crystal  system  functional  remark  result
the reaction Rh(hfac)(CO)2* → Rh(hfac)(CO)* + CO* on Rh(111) precovered with 10.2 Si per nm²  1.57 nm² cell, hfac: hexafluoroacetylacetonate  harmonic transition-state theory on RPBE//rev-vdW-DF2  the barrier may be too high, as the path starts above the reactants' lowest state; may be too fast, as any rise to the separated fragments isn't counted  reactive sticking coefficient at 300 °C (log10) -1.6
WOCl4* → WOCl3* + Cl* on I-precovered, Si-terminated tetragonal WSi2(112) (5.6 I/nm²)  in-plane cell area 1.24 nm²  harmonic transition-state theory on optB88-vdW//rev-vdW-DF2  the same calculation in rev-vdW-DF2 missed its lab check on clean surfaces' barriers; the layer has a lower arrangement that the search missed; the barrier may be too high, as the path starts above the reactants' lowest state; the saddle has no imaginary mode on a rigid slab; the surface itself rearranges; the layer rearranges into a higher form than its reference, and a lower one may exist; may include a further rebuilding of the surface; any barrier to entering the layer is left out; may be too fast, as any rise to the separated fragments isn't counted  decadic logarithm of the reactive sticking coefficient at 300 °C in the absence of blocking by the layer -5.6
reaction Ir(cod)(Cp)* → Ir(cyclo[CCH2CH2CHCHCH2CH2CH])(Cp)* + H* on Ir(111) precovered with 1.2 (Cp) per nm²  1.61 nm² cell, cod: 1,5-cyclooctadiene  harmonic transition-state theory on r²SCAN+rVV10//rev-vdW-DF2  the same calculation in rev-vdW-DF2 missed its lab check on clean surfaces' barriers; any barrier to entering the layer is left out; may be too fast, as any rise to the separated fragments isn't counted  decadic logarithm of the reactive sticking coefficient at 300 °C in the absence of blocking by the layer 0.0
RuO4* → RuO3* + O* on Ru/Si-terminated CsCl-type RuSi(110) with 14.4 Si/nm² preadsorbed  in-plane cell area 0.97 nm²  harmonic transition-state theory on rev-vdW-DF2  this method missed its lab check on clean surfaces' barriers; the surface itself rearranges; the barrier may be far too high, as the top wasn't joined to the reactant; no saddle, as the path falls straight to the products; may be too fast, as any rise to the separated fragments isn't counted; further bonds break past the saddle  reactive sticking coefficient at 300 °C (log10) 0.0
splitting of surface-bound AlH(CH3)2 into surface-bound Al(CH3)2 and H on the Al/Ir-terminated (110) face of IrAl already carrying 7.8 adsorbed chlorine atoms per square nanometer  in-plane cell area 1.02 nm²  harmonic transition-state theory on optB88-vdW//rev-vdW-DF2  the same calculation in rev-vdW-DF2 missed its lab check on clean surfaces' barriers; the saddle has no imaginary mode on a rigid slab; the layer rearranges into a higher form than its reference, and a lower one may exist; any barrier to entering the layer is left out; the saddle is mainly another motion than the bond's breaking  decadic logarithm of the reactive sticking coefficient at 300 °C in the absence of blocking by the layer 0.0
CH3CH2I(ads) → CH2CH2I(ads) + H(ads) on Ru(0001) with 1.3 nm⁻² of preadsorbed 2,3-dimethylbutadiene  1.59 nm² cell, dmbd: 2,3-dimethylbutadiene  harmonic transition-state theory on rev-vdW-DF2  this method missed its lab check on clean surfaces' barriers; any barrier to entering the layer is left out; may be too fast, as any rise to the separated fragments isn't counted; a reactant or product has no intact minimum; further bonds break past the saddle  decadic logarithm of the reactive sticking coefficient at 300 °C in the absence of blocking by the layer 0.0
Si3H8* → SiH3SiH2* + SiH3* on O-precovered, Si-terminated Mo3Si(110) (17.0 O/nm²)  in-plane cell area 1.35 nm²  harmonic transition-state theory on optB88-vdW//rev-vdW-DF2  the same calculation in rev-vdW-DF2 missed its lab check on clean surfaces' barriers; the layer has a lower arrangement that the search missed; the surface itself rearranges; the program warned about an electronic state; counts from the reactant's rearranged layer; the top may be too high, as its layer is in a higher form than the reactant's; the search may have missed a lower arrangement of the layer; may include a further rebuilding of the surface; no saddle, and the path may rise further  decadic logarithm of the reactive sticking coefficient at 300 °C in the absence of blocking by the layer -23.0
reaction MoH2Cp2* → MoHCp2* + H* on Si-terminated tetragonal MoSi2(112) precovered with 7.3 H per nm²  in-plane cell area 1.65 nm²  harmonic transition-state theory on rev-vdW-DF2  this method missed its lab check on clean surfaces' barriers; the surface itself rearranges; any barrier to entering the layer is left out; may be too fast, as any rise to the separated fragments isn't counted  decadic logarithm of the reactive sticking coefficient at 300 °C in the absence of blocking by the layer 0.0
elementary step N2H4* → NH2NH* + H* on CO-covered Mo(110) with 7.1 preadsorbed CO per nm²  in-plane cell area 1.12 nm²  harmonic transition-state theory on RPBE//rev-vdW-DF2  any barrier to entering the layer is left out  decadic logarithm of the reactive sticking coefficient at 300 °C in the absence of blocking by the layer -1.0
dissociation of adsorbed RuF5 into adsorbed RuF4 and F on the Ru-covered, Al-terminated RuAl(100) surface (22.3 Ru nm⁻²)  in-plane cell area 1.07 nm²  harmonic transition-state theory on rev-vdW-DF2  this method missed its lab check on clean surfaces' barriers; the layer has a lower arrangement that the search missed; counts from the reactant's rearranged layer; the layer is metastable; may be too fast, as any rise to the separated fragments isn't counted; further bonds break past the saddle  reactive sticking coefficient at 300 °C (log10) 0.0
the reaction Si2Cl6* → 2 SiCl3* on Co/Si-terminated CoSi(100) precovered with 0.6 iPr-dad per nm²  1.56 nm² cell, iPr-dad: 1,4-diisopropyl-1,4-diazabutadiene  harmonic transition-state theory on rev-vdW-DF2  this method missed its lab check on clean surfaces' barriers; the saddle is mainly another motion than the bond's breaking; may be too fast, as any rise to the separated fragments isn't counted; further bonds break past the saddle  decadic logarithm of the reactive sticking coefficient at 300 °C in the absence of blocking by the layer 0.0
the reaction Si3H8* → SiH3SiH2* + SiH3* on Ni/Si-terminated NiSi(111) precovered with 8.6 CO per nm²  1.16 nm² cell  harmonic transition-state theory on RPBE//rev-vdW-DF2  the barrier may be too high, as the path starts above the reactants' lowest state; the surface itself rearranges; the layer rearranges into a higher form than its reference, and a lower one may exist  decadic logarithm of the reactive sticking coefficient at 300 °C in the absence of blocking by the layer -46.2
the reaction SiHCl3* → SiCl3* + H* on Si-terminated IrSi(011) (axes b < a < c) precovered with 3.8 PF3 per nm²  1.57 nm² cell  harmonic transition-state theory on RPBE//rev-vdW-DF2  may be too fast, as any rise to the separated fragments isn't counted  decadic logarithm of the reactive sticking coefficient at 300 °C in the absence of blocking by the layer -18.7
Si3H8* → SiH3SiH2* + SiH3* on Si-terminated NiSi2(111) with 5.2 CH2CHCH2 nm⁻² preadsorbed  in-plane cell area 1.15 nm²  harmonic transition-state theory on r²SCAN+rVV10//rev-vdW-DF2  the same calculation in rev-vdW-DF2 missed its lab check on clean surfaces' barriers; the layer has a lower arrangement that the search missed; the surface itself rearranges; the search may have missed a lower arrangement of the layer; no saddle, and the path may rise further  decadic logarithm of the reactive sticking coefficient at 300 °C in the absence of blocking by the layer -22.8
Rh(CH2CHCH2)(CO)2(ads) → Rh(CH2CHCH)(CO)2(ads) + H(ads) on Si-terminated RhSi(011), MnP structure with axes b < a < c, at an Cl precoverage of 7.6 nm⁻²  in-plane cell area 1.58 nm²  harmonic transition-state theory on RPBE//rev-vdW-DF2  the layer rearranges into a higher form than its reference, and a lower one may exist; the barrier may be too low, as DFT didn't follow the whole path; may be too fast, as any rise to the separated fragments isn't counted  decadic logarithm of the reactive sticking coefficient at 300 °C in the absence of blocking by the layer -31.0
reaction Cu(Me-amd)* → Cu(CH3NC(CH3)NCH2)* + H* on Al-terminated θ-CuAl2(001) precovered with 21.9 Cu per nm²  1.46 nm² cell, Me-amd: N,N'-dimethylacetamidinate  harmonic transition-state theory on rev-vdW-DF2  this method missed its lab check on clean surfaces' barriers; the layer has a lower arrangement that the search missed; the surface itself rearranges; counts from the reactant's rearranged layer; the top may be too high, as its layer is in a higher form than the reactant's; the layer is metastable; may be too fast, as any rise to the separated fragments isn't counted  reactive sticking coefficient at 300 °C (log10) 0.0
reaction AlH3(N(CH3)3)* → AlH3* + N(CH3)3* on Al-terminated γ-TiAl(110) precovered with 7.3 Br per nm²  in-plane cell area 1.37 nm²  harmonic transition-state theory on RPBE//rev-vdW-DF2  the layer has a lower arrangement that the search missed; the barrier may be too high, as the path starts above the reactants' lowest state; the saddle has no imaginary mode on a rigid slab; the surface itself rearranges; counts from the reactant's rearranged layer; the top may be too high, as its layer is in a higher form than the reactant's; may include a further rebuilding of the surface; any barrier to entering the layer is left out; may be too fast, as any rise to the separated fragments isn't counted  decadic logarithm of the reactive sticking coefficient at 300 °C in the absence of blocking by the layer -7.9
SiH2I2* → SiH2I* + I* step on Si-terminated NbSi2(10-12) at a CH3O precoverage of 7.8 nm⁻²  in-plane cell area 1.53 nm²  harmonic transition-state theory on r²SCAN+rVV10//rev-vdW-DF2  the same calculation in rev-vdW-DF2 missed its lab check on clean surfaces' barriers; the saddle has no imaginary mode on a rigid slab; the surface itself rearranges; the layer rearranges into a higher form than its reference, and a lower one may exist; any barrier to entering the layer is left out  decadic logarithm of the reactive sticking coefficient at 300 °C in the absence of blocking by the layer -27.4
step AlCl3* → AlCl2* + Cl* on Cl-precovered RhAl(110) (Al/Rh termination, 5.9 Cl nm⁻²)  in-plane cell area 1.01 nm²  harmonic transition-state theory on optB88-vdW//rev-vdW-DF2  the same calculation in rev-vdW-DF2 missed its lab check on clean surfaces' barriers; the saddle has no imaginary mode on a rigid slab; the layer rearranges into a higher form than its reference, and a lower one may exist; any barrier to entering the layer is left out; may be too fast, as any rise to the separated fragments isn't counted  decadic logarithm of the reactive sticking coefficient at 300 °C in the absence of blocking by the layer -0.1
reaction Sc(Me-amd)Cp2* → Sc(CH3NC(CH3)NCH2)Cp2* + H* on Al/Sc-terminated Al3Sc(111) precovered with 6.9 H per nm²  2.03 nm² cell, Me-amd: N,N'-dimethylacetamidinate  harmonic transition-state theory on RPBE//rev-vdW-DF2  the search may have missed a lower arrangement of the layer; may be too fast, as any rise to the separated fragments isn't counted  decadic logarithm of the reactive sticking coefficient at 300 °C in the absence of blocking by the layer -21.7